First-principles data

YAuGa<sub>2</sub> [Cmcm] by r²SCAN → DOS(E<sub>F</sub>) (with SOC) 0.34 per eV per atom
Ir<sub>3</sub>Te<sub>4</sub>Se<sub>2</sub> [C2/m] by r²SCAN → DOS(E<sub>F</sub>) (with SOC) 0.41 per eV per atom
Th2Au [I4/mcm] by r²SCAN → DOS(E<sub>F</sub>) (with SOC) 1.15 per eV per atom
Hf<sub>2</sub>PdZn<sub>3</sub> [P6/mmm] by r²SCAN → DOS(E<sub>F</sub>) (with SOC) 0.64 per eV per atom